Simulation summary

Crystal & Symmetry & Case & Theory & Result \\
\hline
zinc-blende indium(III) phosphide & - & native In interstitial, charge +1, atom: P with 5 In at 2.57 to 2.70 Å, 2.7 Å from the defect & DFT (r2SCAN) & net Bader charge on P in the ground state -0.85 e; Δq$_{Bader}$(P) relative to the pristine bulk -0.03 e \\
gaseous tris(dimethylamino)phosphine (P(NMe2)3) & - & P atom (bonded to 3 N), isolated molecule & r2SCAN on r2SCAN+rVV10 geometries & P Bader charge (ground state) 2.07 e; final-state partial charge on P from Bader analysis, including the charge of the core hole 1.58 e \\
Ir (iridium) & Fm$\bar{3}$m, no. 225 & vacancy-trapped phosphorus, P next to 12 Ir & DFT (r2SCAN) & QTAIM atomic charge q(P) 0.18 e; P Bader volume 12.1 Å³ \\
Co (cobalt) & P6$_{3}$/mmc, no. 194 & cleavage along a (0001) plane doped with P at Co sites, 4.78 P per nm² or 1 per 4 primitive cells of the plane, neutral cell, cut between atomic planes 1.98 Å apart, with P in the crystal before cleaving & DFT (PBEsol) & QTAIM atomic charge q(P) -0.38 e; minimum P-Co distance 2.427 Å; atomic magnetic moment of phosphorus 0.02 Bohr magnetons; expansion perpendicular to the sheet -0.03 Å \\